DFT results

Task: estimate the DFT-PBE result for the (100) facet of monoclinic MoNi4Re (C2/m) (11.5 Å thin film).
Answer: electronic density of states near the Fermi level (within about 0.2 eV) 0.982 states/eV per atom

Task: estimate the PBEsol+D3(BJ) result for rhombohedral AlGa3Mg2O8 (R-3m) (remark: doubtful: it includes the strain energy of another functional's geometry).
Answer: heat of formation -2.47 eV atom⁻¹